DFT-r2SCAN run on CsAu3Se2 (space group P-3m1, No. 164), (10-10) in-plane biaxial strain of -2.25%, no out-of-plane cell relaxation finished: calculated band gap = 2.0 eV
PBE+D3(BJ) run on α-TiNBr (space group Pmmn, No. 59) finished: calculated band gap = 0.6 eV
DFT-r2SCAN run on La2YAl3O9 (space group P4/mmm), +1.5% biaxial strain in the (001) plane, other dimensions held finished: calculated band gap = 3.6 eV
DFT-PBE run on IrAl (space group P3m1, No. 156), under biaxial strain of -2% in the (0001) plane finished: calculated band gap = 0.0 eV
DFT-PBE run on NaCsClI (space group P4/mmm, No. 123) finished: calculated band gap = 3.4 eV
DFT (LDA) run on Cd2HgH6 (space group Immm, No. 71) finished: calculated band gap = 0.0 eV
GW (G0W0 from PBEsol) run on Hf2SnO6 (space group P-3m1, No. 164), under 10 GPa finished: calculated band gap = 4.4 eV
DFT-PBEsol run on Fe2PtNi (space group Pmm2, No. 25), under biaxial strain of -0.5% in the (010) plane finished: calculated band gap = 0.0 eV
GLLB-SC run on CdZnS2 (space group P3m1), on the lattice of CdZnSe2 finished: calculated band gap = 2.3 eV
DFT-PBEsol run on TaNbW2 (space group C2/m, No. 12), ordered, space group C2/m, 44% unlike pairs finished: calculated band gap = 0.0 eV
DFT-PBE run on BaSrTbTaO6 (space group F-43m, No. 216) finished: calculated band gap = 0.6 eV
DFT-HSE06 run on HfTiS4 (space group P2/m), at 4 GPa (remark: doubtful: the step to a band edge, which was taken from another method's bands, may not hold here) finished: calculated band gap = 0.3 eV
DFT-r2SCAN run on SrTaSbO6 (space group F-43m, No. 216), same cell size and shape as CaTaSbO6 finished: calculated band gap = 3.7 eV
DFT-PBEsol run on PbWO5 (space group Pm) finished: calculated band gap = 0.9 eV
HSE06@PBE run on Cd2ZnSSe2 (space group Cm, No. 8) (remark: doubtful: the k-mesh, or the interpolation on it, may be too coarse) finished: calculated band gap = 1.7 eV
mBJ run on GaInO3 (space group Cm, No. 8) finished: calculated band gap = 3.1 eV [expt.: GaInO3 (β-Ga2O3 type, C2/m): band gap = 3.3 eV (approximate)]
revPBE run on MoS2, sheet, +3% uniaxial strain along a shortest lattice vector, other dimensions held (remark: doubtful: the k-points may have missed a band edge, or a crossing of bands) finished: calculated band gap = 1.2 eV
PBE0@PBE run on HgZn7Te8 (space group Pm, No. 6) finished: calculated band gap = 2.4 eV
rSCAN run on LiAlH4 (space group P-43m, No. 215), (110) in-plane biaxial strain of +1.5%, no out-of-plane cell relaxation finished: calculated band gap = 4.4 eV
LDA (VWN) run on β-Si3N4 (space group P63/m) finished: calculated band gap = 4.1 eV [expt.: Si3N4 (amorphous): band gap = 5.0 eV (stoichiometric)]
HSEsol run on Li5TiP3 (space group C2/c, No. 15) finished: calculated band gap = 1.2 eV
PBE0@PBE run on BaSrZr2O6 (space group P4/mmm, No. 123), sheared by +2.25% between the [100] and [001] axes finished: calculated band gap = 5.7 eV
mBJ run on YAlO3 (space group R-3c, No. 167) finished: calculated band gap = 6.2 eV
GW (G0W0 from PBE) run on Cu2InGaO4 (space group P-3m1) finished: calculated band gap = 1.4 eV